monoclinic Ge2Sb2Se2Te3 (Cm) (+1.5% uniaxial strain along [100]) was studied in PET-OMat-S (machine-learned potential), where its average volume per atom equals 31.1 Å3/atom.
Within LDA, hexagonal MnSe (P6_3/mmc) is found to have a maximum atom-resolved spin moment of 2.741 μ_B, an isotropic shear modulus μ (Hill approximation) of 39.48 GPa, a VRH Young's modulus of 98.65 GPa, a VRH Poisson's ratio of 0.249, a polycrystalline longitudinal sound velocity of 4.292 km s⁻¹ and a polycrystalline transverse sound velocity of 2.479 km s⁻¹.
Ta5CN4 (R-3m) was studied in PBEsol, where its unit cell dimension a equals 3.112 Å, its lattice parameter c equals 37.98 Å, its density equals 15.21 g/cm³, its avg. NN distance rNN equals 2.183 Å, its shortest Ta–neighbor distance in the first coordination shell equals 2.169 Å and its longest center-to-vertex distance in the Ta coordination polyhedron equals 2.254 Å.
A15 Ta3Si (Pm-3n) was studied in LDA, where its N(E) within ~0.2 eV of EF equals 1.033 states/eV per atom.